Calculated properties

With r2SCAN meta-GGA, we obtain for 193Ir Mössbauer spectroscopy of IrCo2Zr3 in No. 65 a quadrupole splitting ΔE_Q of Ir of 2.44 mm/s, a principal component of the electric field gradient at the iridium site of 15.6 ×10²¹ V/m² and a η_Q(Ir) of 0.29.